1. Ir2Ca3Ge4(010) surface (space group C2/m), thickness t = 4.3 Å: DFT (r2SCAN) surface energy 1.06 J/m²
2. Ir4Ni (space group I4/m), (100) surface, 8.9 Å film: hybrid DFT (HSE06) (remark: doubtful: it includes the strain energy of another functional's geometry) surface energy 3.45 J/m²
3. In2AuYb(001) surface (space group Cmcm), thickness t = 7.5 Å: hybrid DFT (HSE06) (remark: doubtful: it includes the strain energy of another functional's geometry) surface energy 0.94 J/m²
4. In3CuAu2Y2Ca(110) surface (space group Amm2), thickness t = 3.6 Å: DFT (PBEsol) surface energy 1.15 J/m²